Calculated properties

[GGA-PBEsol] cation-ordered wurtzite Zn3WN4: formation energy per atom = -0.32 eV atom⁻¹
[r²SCAN] tin (Sn) (space group Fm-3m), (001) facet, 9.5 Å thin film: surface formation energy = 0.28 J/m2 [experiment: Sn (I41/amd): mean surface energy = 0.685 J/m² (at the melting point)]
[rVV10] TlGa3Ge4Te4 (space group P1), neutral Ga_{i} center, supercell of 24 atoms: calculated HOMO-LUMO energy gap ΔE_HL = 0.000 eV
[GGA-PBEsol] bismuth selenoiodide (BiSeI) (space group Pnma), (010) facet, 6.3 Å thin film: VBM depth below vacuum = 5.45 eV [experiment: BiSeI (Pnma): ionisation energy = 6.3 eV (approximate; BiOI contamination observed on sample surface)]
[r²SCAN] (110)-oriented CoTi surface (space group Pm-3m), 8.3 Å thin film (remark: doubtful: it includes the strain energy of another functional's geometry): surface formation energy = 1.79 J/m2
[GGA-PBE] ordered Si0.5Ge0.5O2 (space group P63mc): mean atomic volume = 19.2 A^3/atom
[HSE] ordered Sc0.8Al0.1In0.1N (space group P-1): calculated bandgap = 1.56 eV
[r2SCAN+D3(BJ)] TiPtSe2Te2 (space group P-3m1), Al substituting for Pt, 1 in 4: DOS near E_F (about ±0.4 eV) = 0.487 states/eV per atom, spin polarisation of the electronic states near the Fermi level = 4.18 %, M_tot per cell = 0.122 μ_B, highest spin moment of any atom = 0.041 μ_B
[rev-vdW-DF2] NbSnS3Se (space group P3m1), Cl_{S} center (site 1 of 3), 8.33% Cl doping (remark: doubtful): DOS near E_F (about ±0.4 eV) = 0.360 states/eV per atom
[GGA-PBE] Pb7S6Se (space group C2/m), neutral V_{S} center (site 2 of 3), supercell size: 28 atoms, reference: pure elements: formation energy = 2.10 eV
[GGA-PBE] ordered Hf0.8Ti0.2S0.4Se1.6 (space group P3m1), neutral V_{Se} center (site 3 of 8), supercell size: 45 atoms, reference: pure elements (remark: doubtful: it includes the strain energy of another functional's geometry): formation energy = 3.55 eV
[r²SCAN] ordered Al0.5Ga0.5P0.25Sb0.75 (space group Amm2): hole conductivity effective mass (directional harmonic mean) = 0.152 m_0
[rev-vdW-DF2] tungsten carbide (WC) (space group R3m), neutral C_{i} center, supercell of 28 atoms (remark: doubtful: the result may have an error that comes from the set-up or the analysis): greatest distance moved by any host atom = 1.264 Å
[WC] SrPtSi (space group P213), neutral V_{Sr} center, supercell size: 24 atoms, reference: pure elements (remark: doubtful: it includes the strain energy of another functional's geometry): formation energy = 3.87 eV
[GGA-PBE] Mo2C (space group Pbcn), (001) surface, 7.8 Å film: surface formation energy = 3.20 J/m2
[GGA-PBEsol] indium monoselenide (InSe) (space group Pnnm), (001) facet, 4.1 Å thin film: VBM depth below vacuum = 5.38 eV